Simulation summary

iridium (Fm-3m), freestanding (100) thin film (t = 1.35 nm), conduction along [011] at 300 K, 7 atomic planes thick by PBEsol on rescaled r2SCAN geometries (remark: not checked against measurements) => width-normalised Sharvin conductance G_Sh/W 29.2 G₀/nm, ballistic conductance per unit cross-sectional area 1.69 ×10¹⁵ S/m², per-area ballistic conductance ratio (G/A)/(G/A)_bulk 0.825, σ/σ_bulk in the constant relaxation time approximation with τ = τ_bulk 0.672
amorphous InGaZnO4 with a low mass density of 4.75 g cm⁻³, In atom (bonded to 5 O; 3.95 Å from the defect) at an O vacancy (charge 0; the missing O was bonded to 1 In, 1 Ga and 1 Zn; nearest metals In at 1.7 Å, Ga at 1.7 Å, Zn at 2.4 Å, Ga at 3.0 Å and Zn at 3.7 Å) by DFT-r2SCAN (remark: not checked against measurements; a learned potential made the glass; with the core hole its sign may differ) => initial-state chemical shift of the In 1s binding energy from its mean in the defect-free film 0.07 eV, initial-state In 1s core-level binding energy shift relative to the same atom in the defect-free structure -0.12 eV
B4 zinc oxide, H interstitial adjacent to a Na-for-Zn substitution (H_i–Na_Zn), charge 0, atom: O with 1 H at 0.98 Å, 3 Zn at 2.10 to 2.11 Å and 1 Na at 2.27 Å, 1.0 Å from the defect by HSE06 ΔSCF on r2SCAN geometries (remark: such values missed their lab check) => O 1s core-level binding energy shift from the defect-free crystal 1.96 eV
amorphous In-Ga-Zn oxide (In:Ga:Zn = 5:1:3), In atom (bonded to 5 O and 1 H; to 6 O without the defect; 2.06 Å from the defect) at an O vacancy holding one H (charge +1; as H on metal; the missing O was bonded to 2 In and 1 Zn; nearest metals In at 2.1 Å, In at 2.1 Å, Zn at 2.2 Å, In at 3.2 Å and Zn at 3.2 Å) by DFT-r2SCAN (remark: not checked against measurements; a learned potential made the glass; without the cell's charged background, about 0.2 eV higher per unit of positive charge; with the core hole its sign may differ) => initial-state chemical shift of the In 1s binding energy from its mean in the defect-free film 0.24 eV, initial-state In 1s core-level binding energy shift relative to the same atom in the defect-free structure 0.49 eV
unmodified HfO2(-111) in the monoclinic phase, ordered monolayer of the phosphonic acid C2H7O3P (R-PO(OH)2 → RPO3H* + H*, R = ethyl, H* on a surface anion) by r2SCAN+rVV10 on rev-vdW-DF2 geometries (remark: this kind of calculation missed its lab check; at one density or more, a proton has passed between the heads, so the equation gives their average form; at one density or more, protons moved, so the layer isn't quite the equation's product) => most favorable packing density by energy per molecule (2.29 or 4.58) 2.29 molecules/nm²
bare Cu(111) versus amorphous SiO2 with 4.1 OH per nm², initial uptake of HfCl4 after the inhibitor 1-hexyne (100 Pa; a full layer wherever it stays), precursor at 10 Pa by transition-state theory on rev-vdW-DF2//r2SCAN+rVV10 (no better than guessing on published processes) (remark: this method missed its lab check on sticking probabilities; first steps on ideal surfaces, not a film's selectivity; one patch of a glass that a learned potential made; the limits are for a further step that takes 1 s or no time; the slab has a lower form; this approach missed its lab check on selectivity; uptake on Cu(111) may be too low) => lower bound on the uptake rate on Cu(111) relative to that on SiO2 at 150 °C, as log10 -8.7, upper estimate of log10 of the uptake rate on Cu(111) relative to SiO2 at 150 °C 0.1
adsorbate-free Ru (0001) facet, C atom (in C14H16Ru; bonded to 2 H and 2 C; one of 2 alike) of reacted Ru(EtCp)2 (split into C14H16Ru (on Ru) and 2 × H (on Ru)), at a coverage of 0.99/nm² by r2SCAN ΔSCF on r2SCAN+rVV10 geometries (remark: its lab check passed, but had no case like this; other products may be lower; the hole is probably overscreened in this small cell; a charge-transfer final state, so the main line may lie higher) => C 1s core-electron binding energy (CEBE) from E_F on a scale anchored to one measured line 285.67 eV
isolated neutral Fe–Lu atom pair, zero of energy at infinitely separated atoms, lowest electronic state obtained by scalar-relativistic PBE0 (remark: not checked against measurements) => interaction energy ΔE_int at 1.3 Å 23.38 eV, interaction energy ΔE_int at 1.4 Å 13.22 eV, interaction energy ΔE_int at 1.5 Å 7.394 eV, interaction energy ΔE_int at 1.6 Å 4.076 eV, interaction energy ΔE_int at 1.8 Å 0.707 eV, interaction energy ΔE_int at 2 Å -0.352 eV
gas-phase reaction Hf(NMe2)(OMe)3 → HfH(OMe)3 + MeN=CH2 by r2SCAN-D4//PBE0-D3(BJ) (remark: not checked against measurements; the saddle lies below the separated products) => one-step activation enthalpy at 298 K 168.1 kJ/mol
quartz (silica) (P3221), H interstitial adjacent to a B-for-Si substitution (H_i–B_Si), charge 0, C1 symmetry, local vibrational mode: the 2nd highest of 7 by DFT-r2SCAN => KE(defect B)/KE(mode) 0.54, KE(O)/KE(mode) for O at 1.37 Å from defect B (higher ratio of 2 such atoms) 0.24, fraction of the mode's kinetic energy on an O atom 1.37 Å from the defect's B (smaller fraction of 2 such atoms) 0.10, angle of the mode eigenvector to the crystallographic c axis at the defect's boron atom 55 degrees
gaseous GaF(OH)2, name: fluorodihydroxogallium by binary-encounter-Bethe (BEB) theory on Hartree-Fock orbitals with an ωB97M-V threshold (remark: not checked against measurements) => total electron ionization cross section at 200 eV 6.22 Å², total electron ionization cross section at 500 eV 4.18 Å², total electron ionization cross section at 1000 eV 2.71 Å²
Si0.5Ge0.5(100)-(2×1) slab whose dimer atoms each carry one H, surface Ge atom (bonded to 3 Ge, and to Ru of the adsorbate; 1.2 Å below the adsorbate-free surface's top heavy atom) beside reacted RuO4 (split into O3Ru (on Ge and Si) and O (on Si)), at a coverage of 0.82/nm² by r2SCAN on r2SCAN+rVV10 geometries (remark: one random arrangement of the alloy; other products may be lower) => net Bader charge of the germanium atom in the ground state 0.15 e, Bader charge of Ge with the core hole (hole charge included) -0.18 e
β-Si3N4(0001) with 6.0 NH2 and 6.0 NH per nm², after replacing 4.0 NH2 per nm² by F, 1.50 nm² cell by rev-vdW-DF2//r2SCAN+rVV10 => vacuum level shift relative to the unmodified surface, referenced to the electrostatic potential deep in the slab 1.19 eV
(110) 180° domain wall in tetragonal PbTiO3, -2% biaxial strain, ⊥ P_s by HSE06 on r2SCAN+rVV10 geometries (remark: not checked against measurements) => calculated bandgap (of a single domain, on the supercell's k-mesh) 2.98 eV, calculated bandgap (with the walls, on the supercell's k-mesh) 2.98 eV, valence-band offset relative to a single domain -0.05 eV, CBM shift with respect to the single domain -0.04 eV
reaction Al(CH3CH(CH2)CH3)(Me-amd)* → Al(Me-amd)* + CH3CH(CH2)CH3* on Al-terminated θ-CuAl2(001), Me-amd: N,N'-dimethylacetamidinate by harmonic transition-state theory on rev-vdW-DF2 (remark: this method missed its lab check on barriers) => log10 of the rate constant of the forward reaction in s⁻¹ at 200 °C 4.7, log10 of the rate constant of the forward reaction in s⁻¹ at 300 °C 6.0, log10 of the rate constant of the forward reaction in s⁻¹ at 400 °C 7.0, log10 of the reverse reaction rate per site in s⁻¹ at unit coverages and 300 °C 8.5
Ta(110)-supported In3 cluster, lowest in energy among the heaped or upright isomers by r2SCAN+rVV10 => smallest In-In separation within the cluster 2.81 Å, distance to the nearest surface Ta atom 2.75 Å, total Bader charge of the cluster -0.26 e, m_s of the cluster (Hirshfeld, net) 0.0 μB, adhesion energy relative to the free cluster frozen in its supported geometry (positive = bound) 5.92 eV
Zn ad-cluster of 5 atoms on Si(111) with full H termination, one H to each top Si atom, energetically preferred flat adsorption geometry by r2SCAN+rVV10 (remark: the flat form isn't level) => smallest Zn-Zn separation within the cluster 2.53 Å, distance to the nearest surface H atom 2.15 Å, total Bader charge of the cluster 0.28 e, m_s of the cluster (Hirshfeld, net) 0.0 μB, adhesion energy relative to the free cluster frozen in its supported geometry (positive = bound) 1.05 eV
gas-phase reaction ZnCl(NEtMe) → ZnCl + NEtMe by a collision-limit estimate on CCSD(T)//PBE0-D3(BJ) (remark: not checked against measurements) => upper bound on log10(k∞/s⁻¹) at 200 °C -15.2, upper bound on log10(k∞/s⁻¹) at 300 °C -9.3, upper bound on log10(k∞/s⁻¹) at 400 °C -5.2
Pt(111) (clean surface), ordered monolayer of the thiol C12H10S (R-SH → RS* + ½ H2, R = biphenyl-4-yl), 4.28 molecules/nm², 2 per cell by optB88-vdW on rev-vdW-DF2 geometries (remark: not checked against measurements) => reaction energy per molecule relative to the uncoated surface and gas-phase molecules (negative = favorable) -2.18 eV
Si(100)-(2×1), with one Cl on each dimer atom versus amorphous SiO2 with 4.1 OH per nm², initial uptake of HfCl4 after the inhibitor (dimethylamino)trimethylsilane (100 Pa; a layer with a one-molecule gap in each cell wherever it stays), precursor at 10 Pa by transition-state theory on r2SCAN+rVV10 (no better than guessing on published processes) (remark: this method missed its lab check on sticking probabilities; first steps on ideal surfaces, not a film's selectivity; one patch of a glass that a learned potential made; the limits are for a further step that takes 1 s or no time; the slab has a lower form; this approach missed its lab check on selectivity; uptake on Cl-terminated Si is rough; uptake on SiO2 may be too high) => log10(uptake rate on Cl-terminated Si / uptake rate on SiO2) at 150 °C (lower bound) -38.4, log10(uptake rate on Cl-terminated Si / uptake rate on SiO2) at 250 °C (lower bound) -33.3, upper limit of the log10 uptake rate ratio, Cl-terminated Si vs. SiO2, at 150 °C -28.4, upper limit of the log10 uptake rate ratio, Cl-terminated Si vs. SiO2, at 250 °C -23.1
CH3CH2OH* dissociation to CH2CH2OH* + H* on Cl/Rh(111) with 6.0 Cl atoms/nm², periodic surface cell of 1.01 square nanometres by harmonic transition-state theory on r2SCAN+rVV10//rev-vdW-DF2 (remark: the same calculation in rev-vdW-DF2 missed its lab check on clean surfaces' barriers; any barrier to entering the layer is left out; the slab's lower magnetic state isn't used) => base-10 logarithm of the reaction probability per incident gas molecule at 300 °C, if not blocked by the layer -2.5
gas-phase reaction AlMe2(SH) → AlMe2 + SH by a collision-limit estimate on PBE0-D3(BJ) (remark: not checked against measurements) => upper bound on log10(k∞/s⁻¹) at 200 °C -26.7, upper bound on log10(k∞/s⁻¹) at 300 °C -19.0, upper bound on log10(k∞/s⁻¹) at 400 °C -13.7
SiCl2OCH(CH3)2(ads) on the mixed Si–Ti termination of C54-TiSi2(131) (unit cell edges a < b < c) by r2SCAN+rVV10//rev-vdW-DF2 (remark: the same calculation in rev-vdW-DF2 missed its lab check; some starts fell apart, so it may be short-lived) => formation energy w.r.t. CH4(g), H2O(g), SiH4(g), HCl(g) and H2(g) -2.65 eV
reaction Mo(PhEt)2(g) → Mo(s) + 3/2 cyclo[C(CHCH2)CHCHCHCHCH](g) + 2 C2H4(g), PhEt: ethylbenzene by optB88-vdW//rev-vdW-DF2 (remark: this method missed its lab check, putting depositions too far uphill) => ΔE_rxn (electronic) 1.54 eV, reaction free energy at 200 °C with each gas at 1 bar -0.84 eV, reaction free energy at 300 °C with each gas at 1 bar -1.30 eV, reaction free energy at 400 °C with each gas at 1 bar -1.76 eV